MgY2Pd3Al4 (P-4m2), neutral Y vacancy, 40-atom cell; DFT-HSE06; average DOS within approximately ±0.4 eV of the Fermi level: 0.469 states/eV per atom
HfZr2Ti4N7 (R3m), Pb at the Ti position (Pb_Ti) (site 1 of 4), Pb doping level: 25%; DFT-PBEsol; average DOS within approximately ±0.4 eV of the Fermi level: 0.273 states/eV per atom
Ba2IrAgC (P4/mmm), neutral vacancy on the C sublattice (V_C), 30 atoms per supercell; DFT-HSE06; average DOS within approximately ±0.4 eV of the Fermi level: 0.411 states/eV per atom
Pd9AgSn2 (P4/mmm); DFT-r2SCAN; average DOS within approximately ±0.4 eV of the Fermi level: 0.713 states/eV per atom
ordered YGa1.5Al1.5 (R-3m), neutral Al-on-Ga antisite defect (Al_Ga), 32 atoms per supercell; DFT-PBEsol; average DOS within approximately ±0.4 eV of the Fermi level: 0.354 states/eV per atom
NbNi (P4/nmm); DFT (LDA); average DOS within approximately ±0.4 eV of the Fermi level: 0.740 states/eV per atom
FeN2 (Pnnm), Ni at the Fe position (Ni_Fe), 1/8 substitution; HSEsol; average DOS within approximately ±0.4 eV of the Fermi level: 0.138 states/eV per atom
MgZr3Pt2PdIn2 (Cm); DFT-PBEsol; average DOS within approximately ±0.4 eV of the Fermi level: 0.518 states/eV per atom
Ti5Mo2C7 (R-3m), Si substituting for C (site 4 of 4), 14.3% Si; DFT-HSE06; average DOS within approximately ±0.4 eV of the Fermi level: 0.310 states/eV per atom
Sn5HgSe6 (C2/m), neutral vacancy on the Se sublattice (V_Se) (site 1 of 2), 36 atoms per supercell; DFT (LDA); average DOS within approximately ±0.4 eV of the Fermi level: 0.237 states/eV per atom
AuAg7 (Fm-3m); HSEsol; average DOS within approximately ±0.4 eV of the Fermi level: 0.230 states/eV per atom
NbRh (P4/mmm); BEEF-vdW; average DOS within approximately ±0.4 eV of the Fermi level: 0.870 states/eV per atom
Mn2Fe3Co2Ni3 (Pm); DFT-PBEsol; average DOS within approximately ±0.4 eV of the Fermi level: 1.269 states/eV per atom; spin polarization near the Fermi level: 11.59 %; largest atomic spin magnetic moment: 2.381 Bohr magnetons
TaW4S8Se2 (P1); DFT-r2SCAN (remark: doubtful: the average over energy may be far from the value at the Fermi level itself, and can even change the other way); average DOS within approximately ±0.4 eV of the Fermi level: 0.225 states/eV per atom
trigonal BaSi2, neutral Si-on-Ba antisite defect (Si_Ba), 27 atoms per supercell; DFT-r2SCAN; average DOS within approximately ±0.4 eV of the Fermi level: 0.287 states/eV per atom
ordered Hf0.5Ti0.5N (R-3m), Se at the N position (Se_N), 1/14 substitution; DFT-r2SCAN; average DOS within approximately ±0.4 eV of the Fermi level: 0.410 states/eV per atom
Sr2Zn3InAl4 (P-4m2), neutral vacancy on the Al sublattice (V_Al) (site 3 of 3), 30 atoms per supercell; BEEF-vdW; average DOS within approximately ±0.4 eV of the Fermi level: 0.386 states/eV per atom
Mn3CdGe2 (P6/mmm); PBEsol+SOC; average DOS within approximately ±0.4 eV of the Fermi level: 0.652 states/eV per atom; largest atomic spin magnetic moment: 2.627 Bohr magnetons; maximum on-site orbital magnetic moment (absolute value): 0.015 Bohr magnetons
LaPt4Zn2Al (R-3m), neutral Pt-on-La antisite defect (Pt_La), 32 atoms per supercell; DFT-PBEsol; average DOS within approximately ±0.4 eV of the Fermi level: 0.402 states/eV per atom
Y4AsP2 (P21/m), Ta at the Y position (Ta_Y) (next to 4 P), 1/16 substitution; rev-vdW-DF2; average DOS within approximately ±0.4 eV of the Fermi level: 0.629 states/eV per atom
Pt2Cu (P3m1), Pd substituting for Pt (site 1 of 4), 1 in 24; DFT-r2SCAN; average DOS within approximately ±0.4 eV of the Fermi level: 0.773 states/eV per atom
Ti4RhBi2 (C2/c), neutral vacancy on the Ti sublattice (V_Ti), 28 atoms per supercell; r²SCAN+SOC (remark: doubtful: the average over energy may be far from the value at the Fermi level itself, and can even change the other way); average DOS within approximately ±0.4 eV of the Fermi level: 0.957 states/eV per atom
Cu7Al (Fm-3m), neutral Al-on-Cu antisite (next to 2 Al and 10 Cu), 32-atom cell; DFT-r2SCAN; average DOS within approximately ±0.4 eV of the Fermi level: 0.284 states/eV per atom
Co21B6Ge2 (Fm-3m); DFT-PBEsol; average DOS within approximately ±0.4 eV of the Fermi level: 1.128 states/eV per atom; spin polarization near the Fermi level: -35.22 %; largest atomic spin magnetic moment: 1.578 Bohr magnetons